Simulation summary

## Ta3Si5C8 (space group P3m1)
N12-SX results
density of states within about 0.4 eV of the Fermi level: 0.213 states/eV per atom

## ditungsten nitride (space group P6_3/mmc), neutral missing tungsten atom, cell size N_atoms = 24
r2SCAN results
density of states within about 0.4 eV of the Fermi level: 0.500 states/eV per atom

## Sc3PdGa5 (space group P31m), neutral missing scandium atom, cell size N_atoms = 27
r2SCAN+D3(BJ)-ATM results
density of states within about 0.4 eV of the Fermi level: 0.332 states/eV per atom

## Ba2Mg4Sn3Sb (space group P-4m2), neutral Ar interstitial, 30-atom cell
BEEF-vdW results
remark: doubtful
density of states within about 0.4 eV of the Fermi level: 0.257 states/eV per atom

## SrPtAl6 (space group P4/mmm)
r2SCAN results
remark: doubtful
density of states within about 0.4 eV of the Fermi level: 0.254 states/eV per atom

## Pt8Al2Si (space group P-1)
r2SCAN results
density of states within about 0.4 eV of the Fermi level: 0.411 states/eV per atom

## TaAl2C2 (space group P6_3/mmc), neutral boron interstitial, cell size N_atoms = 40
r2SCAN results
remark: doubtful: the average over energy may be far from the value at the Fermi level itself, and can even change the other way
density of states within about 0.4 eV of the Fermi level: 0.215 states/eV per atom

## MgLaAg2 (space group P6_3/mmc)
PBEsol results
density of states within about 0.4 eV of the Fermi level: 0.711 states/eV per atom

## Sc4GaC2Sb (space group P-6m2)
rev-vdW-DF2 results
density of states within about 0.4 eV of the Fermi level: 0.416 states/eV per atom

## Li4Ba3Bi4 (space group C2/m), neutral barium interstitial, cell size N_atoms = 33
EV93 results
density of states within about 0.4 eV of the Fermi level: 0.108 states/eV per atom

## BaAuZn2Ge (space group I4mm), gold-site cadmium, 1 out of 5
PBEsol results
density of states within about 0.4 eV of the Fermi level: 0.385 states/eV per atom

## Y6Zn5Al (space group Cmmm), neutral missing zinc atom (site 3 of 3), cell size N_atoms = 36
PBEsol results
density of states within about 0.4 eV of the Fermi level: 0.863 states/eV per atom

## Y5Ge3 (space group P6_3/mcm), yttrium-site scandium (8-fold site), 1 out of 20
optB88-vdW results
density of states within about 0.4 eV of the Fermi level: 0.643 states/eV per atom

## SnZrNb2S8 (space group P3m1), tin-site lead, 1 out of 4
rVV10 results
density of states within about 0.4 eV of the Fermi level: 0.387 states/eV per atom

## cubic niobium carbide, niobium-site rhodium, 1 out of 27
r2SCAN+D3(BJ)+SOC results
density of states within about 0.4 eV of the Fermi level: 0.393 states/eV per atom

## Ba4BiTeO (space group P21/m), neutral Bi vacancy, 28-atom cell
rev-vdW-DF2 results
density of states within about 0.4 eV of the Fermi level: 0.759 states/eV per atom